We ran r²SCAN on Pt2Mg2Ca (space group I4/mmm, no. 139) and found that its share of sunlight that a flat surface absorbs is 41 %, its plasmonic quality −ε1/ε2 at 633 nm is 0.00, its reflectance at 633 nm is 46 %, its transmittance of daylight through a film 10 nm thick is 28 %, its contrast of the reflectance between polarisations at 633 nm is 4 points and its ratio of the second-greatest to the greatest of the three principal plasma energies is 0.63.
When cubic Laves phase Pt2Na is calculated with r²SCAN, the share of sunlight that a flat surface absorbs is 30 %, the plasmonic quality −ε1/ε2 at 633 nm is 0.77, the reflectance at 633 nm is 74 %, the transmittance of daylight through a film 10 nm thick is 21 %, the contrast of the reflectance between polarisations at 633 nm is 0 points and the ratio of the second-greatest to the greatest of the three principal plasma energies is 1.
When Zr2In2PbS4 (space group P-3m1, no. 164) is calculated with r2SCAN+rVV10, the share of sunlight that a flat surface absorbs is 41 %, the plasmonic quality −ε1/ε2 at 633 nm is 0.19, the reflectance at 633 nm is 56 %, the transmittance of daylight through a film 10 nm thick is 46 % and the contrast of the reflectance between polarisations at 633 nm is 34 points.
When tantalum triselenide (space group P21/m, no. 11) is calculated with r²SCAN, the share of sunlight that a flat surface absorbs is 57 %, the transmittance of daylight through a film 200 nm thick is 1 %, the reflectance at 633 nm is 39 %, the plasmonic quality −ε1/ε2 at 633 nm is 0.00 and the contrast of the reflectance between polarisations at 633 nm is 40 points.
We ran r²SCAN on PtLuSi (space group Pnma, no. 62) and found that its share of sunlight that a flat surface absorbs is 48 %, its plasmonic quality −ε1/ε2 at 633 nm is 0.00, its reflectance at 633 nm is 43 % and its transmittance of daylight through a film 10 nm thick is 33 %.
When Al3AuMg2 (space group P63/mmc, no. 194) is calculated with r²SCAN, the share of sunlight that a flat surface absorbs is 27 %, the plasmonic quality −ε1/ε2 at 300 nm is 1.68, the reflectance at 300 nm is 75 %, the transmittance of daylight through a film 10 nm thick is 13 %, the contrast of the reflectance between polarisations at 300 nm is 0 points and the ratio of the second-greatest to the greatest of the three principal plasma energies is 1.
We ran r²SCAN on Al2PtBa (space group Cmcm, no. 63) and found that its share of sunlight that a flat surface absorbs is 46 %, its plasmonic quality −ε1/ε2 at 633 nm is 0.31, its reflectance at 633 nm is 52 %, its transmittance of daylight through a film 10 nm thick is 44 % and its contrast of the reflectance between polarisations at 633 nm is 26 points.
We ran r²SCAN on Zr4GeP3 (space group Pm-3m, no. 221) and found that its share of sunlight that a flat surface absorbs is 47 %, its plasmonic quality −ε1/ε2 at 800 nm is 0.00, its reflectance at 800 nm is 47 %, its transmittance of daylight through a film 10 nm thick is 33 % and its contrast of the reflectance between polarisations at 800 nm is 0 points.
We ran r²SCAN on InAuMg2 (space group F-43m, no. 216) and found that its share of sunlight that a flat surface absorbs is 25 %, its plasmonic quality −ε1/ε2 at 633 nm is 0.70, its reflectance at 633 nm is 77 % and its transmittance of daylight through a film 10 nm thick is 12 %.
We ran r²SCAN on Pt2YCa (space group Fm-3m, no. 225) and found that its share of sunlight that a flat surface absorbs is 36 %, its plasmonic quality −ε1/ε2 at 633 nm is 0.92, its reflectance at 633 nm is 69 %, its transmittance of daylight through a film 10 nm thick is 42 %, its contrast of the reflectance between polarisations at 633 nm is 0 points and its ratio of the second-greatest to the greatest of the three principal plasma energies is 1.
We ran r²SCAN on TaNbS (space group P4/nmm) and found that its share of sunlight that a flat surface absorbs is 41 %, its transmittance of daylight through a film 200 nm thick is 0.0 %, its reflectance at 633 nm is 56 %, its plasmonic quality −ε1/ε2 at 633 nm is 0.18 and its contrast of the reflectance between polarisations at 633 nm is 13 points.
We ran r2SCAN+rVV10 on BaPd2P2 (space group I4/mmm) and found that its share of sunlight that a flat surface absorbs is 52 %, its plasmonic quality −ε1/ε2 at 633 nm is 0.01, its reflectance at 633 nm is 43 %, its transmittance of daylight through a film 10 nm thick is 46 %, its contrast of the reflectance between polarisations at 633 nm is 16 points and its ratio of the second-greatest to the greatest of the three principal plasma energies is 0.78.
We ran r²SCAN on AlCu2Sr (space group R-3m, no. 166) and found that its share of sunlight that a flat surface absorbs is 33 %, its plasmonic quality −ε1/ε2 at 555 nm is 1.05, its reflectance at 555 nm is 63 %, its transmittance of daylight through a film 10 nm thick is 49 %, its contrast of the reflectance between polarisations at 555 nm is 39 points and its ratio of the second-greatest to the greatest of the three principal plasma energies is 1.
We ran r²SCAN on ZnPt5Mg4Ge5 (space group Pnma, no. 62) and found that its share of sunlight that a flat surface absorbs is 37 %, its plasmonic quality −ε1/ε2 at 633 nm is 0.44, its reflectance at 633 nm is 58 %, its transmittance of daylight through a film 10 nm thick is 32 %, its contrast of the reflectance between polarisations at 633 nm is 1 points and its ratio of the second-greatest to the greatest of the three principal plasma energies is 0.85.
We ran r²SCAN on TiTa4C5 (space group I4/mmm) and found that its share of sunlight that a flat surface absorbs is 36 %, its plasmonic quality −ε1/ε2 at 633 nm is 0.50, its reflectance at 633 nm is 53 %, its contrast of the reflectance between polarisations at 633 nm is 5 points, its ratio of the second-greatest to the greatest of the three principal plasma energies is 1 and its transmittance of daylight through a film 10 nm thick is 48 %.
When tantalum heminitride (space group P-3m1, no. 164) is calculated with r²SCAN, the share of sunlight that a flat surface absorbs is 34 % and the share of daylight that a film 20 nm thick passes is 13 %.